Simulation summary

Formula & Symmetry & System & Functional & Remark & Principal ¹⁷O hyperfine value (smallest in size) [MHz] & Principal ¹⁷O hyperfine value (middle in size) [MHz] & Principal ¹⁷O hyperfine value (largest in size) [MHz] & Core-polarization part of the isotropic ¹⁷O hyperfine coupling [MHz] \\
\hline
baddeleyite-type hafnium dioxide & - & defect pair of substitutional Nb on the Hf site and substitutional S on the O site, charge 0, spin 1/2, on the O site with 3 Hf at a mean 2.08 Å, about C1 symmetry, nucleus: O with 1 Nb at 2.11 Å and 3 Hf at 2.15 to 2.24 Å, 2.11 Å from the atom with the most spin, the higher in isotropic coupling's size of 2 such & HSE & - & 4.33 & 5.44 & -13.2 & 3.49 \\
monoclinic zirconium oxide & #14 & defect pair of substitutional Ga on the Zr site and substitutional Ta on the Zr site, charge -1, spin 1/2, about C1 symmetry, nucleus: O with 1 Ta at 2.02 Å and 2 Zr at 2.11 to 2.15 Å, 2.02 Å from the atom with the most spin & HSE & - & -1.84 & 5.35 & 7.16 & 0.23 \\
hafnium zirconate & #7 & defect pair of substitutional Sc on the Hf site and substitutional Sr on the Hf site, polar orthorhombic phase, Hf and Zr in alternate (001) planes, charge 0, spin 1/2, about C1 symmetry, nucleus: O with 2 Hf at 2.04 to 2.13 Å and 1 Zr at 2.16 Å, 4.56 Å from the atom with the most spin & HSE & a lower, rearranged state exists & 0.09 & 0.17 & -7.90 & 2.17 \\
tetragonal SrTiO3 & I4/mcm & F on O's site next to Mg on Ti's site, charge 0, spin 1/2, on the O site with 4 Sr and 2 Ti at a mean 2.49 Å, about C1 symmetry, nucleus: O with 2 Ti at 1.93 to 2.00 Å and 2 Sr at 2.65 to 2.74 Å, 2.68 Å from the atom with the most spin & HSE & this charge is never the stable one; some of the distortion may be the host's own & 0.92 & 1.24 & -29.5 & 8.75 \\
cubic yttrium(III) oxide & - & defect pair of substitutional F on the O site and substitutional Ge on the Y site, charge -1, spin 1/2, on the Y site with 6 O at a mean 2.28 Å, about C1 symmetry, nucleus: O with 3 Y at 2.18 to 2.20 Å, 3.18 Å from the atom with the most spin & HSE & - & -8.46 & -8.59 & -16.5 & 2.00 \\
θ-aluminium oxide & - & defect pair of substitutional N on the O site and an Al vacancy, charge +1, spin 1/2, on the Al site with 4 O at a mean 1.77 Å and the O site with 3 Al at a mean 1.83 Å, about C1 symmetry, nucleus: O with 1 N at 1.20 Å and 2 Al at 2.00 to 2.07 Å, 1.2 Å from the atom with the most spin & HSE & - & 20.2 & 29.0 & -74.3 & 23.3 \\
MgO & Fm-3m & Ni on Mg's site, charge +1, spin 1/2, about D4h symmetry, nucleus: O with 5 Mg at 2.09 to 2.11 Å and 1 Ni at 2.13 Å, 2.13 Å from the atom with the most spin, mean of 2 alike & HSE & - & -31.6 & -31.6 & -78.3 & 12.0 \\
ZrSiO4 & I41/amd & F on O's site next to interstitial H, charge -1, spin 1/2, about C1 symmetry, nucleus: O with 1 Si at 1.61 Å and 2 Zr at 2.19 Å, 2.19 Å from the atom with the most spin, the lower in isotropic coupling's size of 2 such & HSE & - & -1.86 & 3.57 & 3.98 & 0.65 \\
low quartz (silicon dioxide) & - & defect pair of substitutional Zr on the Si site and substitutional Zr on the Si site, charge -1, spin 1/2, about C1 symmetry, nucleus: O with 2 Zr at 1.93 to 1.98 Å, 1.98 Å from the atom with the most spin & HSE & a lower, rearranged state exists & 8.66 & 9.80 & -20.3 & 4.70 \\
beta-gallia & - & defect pair of substitutional Fe on the Ga site and substitutional Li on the Ga site, charge -2, spin 5/2, on the Ga site with 6 O at a mean 2.00 Å and the Ga site with 6 O at a mean 2.00 Å, about C1 symmetry, nucleus: O with 3 Ga at 1.85 to 2.11 Å and 1 Fe at 2.08 Å, 2.08 Å from the atom with the most spin & HSE & - & -6.84 & -7.12 & -15.7 & 2.07 \\
tetragonal rutile stannic oxide & - & substitutional Mn on the Sn site, charge +1, spin 2, about C2v symmetry, nucleus: O with 1 Mn at 2.05 Å and 2 Sn at 2.25 Å, 2.05 Å from the atom with the most spin & HSE & - & 18.1 & 18.8 & -77.5 & 27.2 \\
rutile germanium oxide & #136 & defect pair of substitutional As on the Ge site and a Ge vacancy, charge -2, spin 1/2, about C1 symmetry, nucleus: O with 2 Ge at 1.77 Å, 2.79 Å from the atom with the most spin & HSE & - & -4.14 & -4.24 & -14.1 & 2.44 \\